Within DFT (PBEsol), Ir-site Co impurity at the 60° dislocation (b = 1/2⟨110⟩) in cubic iridium [Fm-3m, #225] (Burgers vector 1/2⟨110⟩, line along ⟨110⟩, glide plane (111), one defect per 8.1 Å of line) is found to have a shortest interatomic distance to Co at the core of 2.52 Å, a Löwdin charge on Co at the dislocation core of 0.32 e, a Hirshfeld magnetic moment of Co at the dislocation core of 0.36 μ_B, a core-centre distance of the minimum-energy site of 4.0 Å and an excess Voronoi volume of its most stable site in the clean dislocation core of -2.1 %.